Calculations on a neutral Pt vacancy (site 3 of 4) in MoPt9In2 (P4/mmm) (24-atom cell) with r²SCAN yield an average outward displacement of the defect's nearest neighbors of -0.012 angstrom and a maximum displacement of a host atom from its unrelaxed position of 0.048 angstrom.